compound, space group, case, method, remark, result, observed
anatase-type ZrO₂, -, "+2.4% biaxial strain parallel to (110), zero out-of-plane strain", r²SCAN, -, elastic strain energy 18.43 meV atom⁻¹; average of the two in-plane principal stresses (tension taken as positive) 8.517 GPa, -
VCsSe₃, #20, -, r²SCAN, without LO-TO splitting, highest phonon wavenumber at q = 0 (without LO–TO splitting) 375 1/cm, -
Sc4Ga3N7, Immm, -, GGA-PBEsol, doubtful, "orientationally averaged electronic relative permittivity εr,∞ 9.439; direction-averaged lattice contribution to the thermal conductivity at 300 K 4.415 W/(m·K); Tr(κL)/3 at 300 K with zero isotopic mass variance 4.423 W/(m·K); direction-averaged n(0) 3.072", -
Li₇Ni, #225, -, HSE, -, calculated electronic band gap 0.00 eV, -
L12 Cu₃Pt, -, uniaxially strained by +1% along [110], BLYP, -, "near-Fermi-level density of states (DOS, window half-width ≈ 0.2 eV) 0.426 states/eV per atom; mean magnitude of the group velocity on the Fermi surface 6.197 10⁵ m/s; elastic strain energy 0.326 meV atom⁻¹; σ (uniaxial, tension positive) 0.989 GPa", -
ordered Hg₀.₂₅Zn₀.₇₅S₀.₇₅Te₀.₂₅, #156, -, r2SCAN-L, -, volume 23.2 Å3/atom, -
AgLuFr₂Br₆, #225, -, r2SCAN+D3(BJ)-ATM, without LO-TO splitting, highest phonon wavenumber at q = 0 (without LO–TO splitting) 188 1/cm, -
Cu3AgCl4, I-42m, -0.8% biaxial strain in the (001) plane, MACE-MPA-0+D3(BJ) (machine-learned potential), -, volume 20.6 Å3/atom, -
Pt₃Mg₂Ca, #123, -, r²SCAN, -, heat of formation -0.87 eV atom⁻¹, -
Ir₂Ti₂Ba, #139, -, GGA-PBEsol, -, "near-Fermi-level density of states (DOS, window half-width ≈ 0.2 eV) 1.015 states/eV per atom", -
ordered RbAuSe₁.₅S₀.₅, #38, -, HSE, -, volume 29.9 Å3/atom, -
Fr₂AsOCl₅, #107, -, GGA-PBEsol, doubtful, "orientationally averaged electronic relative permittivity εr,∞ 3.184; direction-averaged n(0) 1.784", -
wolframite-type MgWO4, P2/c, -, GGA-PBEsol, -, heat of formation -2.50 eV atom⁻¹, "formation enthalpy -1535 kJ/mol (monoclinic, 298 K)"
Ga₂In₃N₄As, #160, uniaxially strained by +2.25% along [0001], r²SCAN, without LO-TO splitting, highest phonon wavenumber at q = 0 (without LO–TO splitting) 642 1/cm, -
AlWO₄, #12, -, GAM, without LO-TO splitting, highest phonon wavenumber at q = 0 (without LO–TO splitting) 837 1/cm, -
B5P3NSb, R3m, -, r²SCAN, -, volume 11.8 Å3/atom, -